First-principles data

HLE17 gives PbCd4SeTe4 [I4/mmm] (on the lattice of PbSn4SeTe4) a N(E) within ~0.2 eV of EF of 0.373 states/eV per atom.
DFT (PBEsol) predicts that cubic Cs₂TiI₆ (remark: without LO-TO splitting) has a highest optical phonon frequency at Γ of 194 cm^-1.
DFT (r2SCAN) predicts that rhombohedral MgCd₂ZnTe₄ [R3m, no. 160] has a hole effective mass (harmonic mean over directions) of 0.290 mₑ.
HSE03 predicts that C15 ZrCr₂ [Fd-3m, no. 227] has a calculated band-gap energy of 0.0 eV.
DFT (PBEsol) gives orthorhombic CsPSSe₂ [Immm, no. 71] (remark: doubtful) a hole effective mass (harmonic mean over directions) of 0.775 mₑ.
OFR2 predicts that cubic RuGaGe [F-43m, no. 216] has a N(E) within ~0.2 eV of EF of 0.562 states/eV per atom and a mean carrier speed at the Fermi energy of 6.968 10⁵ m/s.
WC predicts that monoclinic BaSrH₃Br [C2/m, no. 12] has a cell volume per atom of 19 Å3/atom.
hybrid DFT (HSE06) predicts that rhombohedral Y₂CrN [R-3m, no. 166] has an elastic modulus C13 of 21.24 GPa, an elastic modulus C33 of 110.0 GPa, an elastic modulus C44 of 27.06 GPa, a highest spin moment of any atom of 4.384 μB, a VRH Poisson's ratio of 0.240 and a longitudinal sound speed in the polycrystalline material of 5.002 km s⁻¹.
optPBE-vdW gives monoclinic Ca₂ZnAl₆ [C2/m, no. 12] a cell volume per atom of 20 Å3/atom.
hybrid DFT (HSE06) gives Sr4CdHgAs4 [Cm] (+0.5% biaxial strain in the (001) plane) a calculated band-gap energy of 0.9 eV.
Stillinger-Weber (force field) predicts that rhombohedral Hg₃Zn₂Se₅ [R3m, no. 160] has a cell volume per atom of 26 Å3/atom.
DFT (PBEsol) gives cubic InBr [Fm-3m, no. 225] a birefringence Δn (ne − no) of 0.000.